GGA-PBEsol predicts that the band of the Si-Si stretch of SiH3 bonded to Si (mixed with the motion of the slab's own bonds; one mode per cell) at the reacting site after the step SiH4(g) → SiH3* + H* (at two neighbouring top atoms (bare Si and bare Si)) on otherwise hydrogen-covered silicon (111) face (slab model with a cell area of 1.2 nm²) (remark: not checked against measurements; the product may have lower forms; rough, from few k-points) has an IR intensity per cell summed over both in-plane directions of 0.0 km/mol.
r²SCAN+rVV10 predicts that the band of the O-H stretch of weakly hydrogen-bonded OH bonded to Si (one mode per cell) at the reacting site after the step O-H* + SiCl4 → O-SiCl3* + HCl on a-SiO₂ surface at a coverage of 4.1 OH/nm² (slab model with a cell area of 1.5 nm²) (remark: not checked against measurements; one small patch, and a learned potential made the glass; the product may have lower forms) has an infrared intensity per cell for polarization perpendicular to the surface of 10 km/mol.